Simulation summary

Q: What does RPBE give for tungsten carbide in P-6m2, hexagonal (WC prototype, isotropic in-plane tensile strain in (11-20), out-of-plane dimension relaxed) (remark: not checked against measurements; in r2SCAN an instability sets in before the peak)?
A: The theoretical strength σth under biaxial loading (first maximum of true stress vs. strain) is 62.3 GPa and the biaxial engineering strain ε_peak corresponding to the peak stress is 14 %.

Task: estimate the RPBE result for platinum dialuminide in Fm-3m, cubic (CaF2-type, (110) biaxial tension, equal in-plane strains, zero out-of-plane normal stress) (remark: not checked against measurements; in r2SCAN an instability sets in before the peak).
Answer: theoretical strength σth under biaxial loading (first maximum of true stress vs. strain) 4.70 GPa and biaxial engineering strain ε_peak corresponding to the peak stress 4.9 %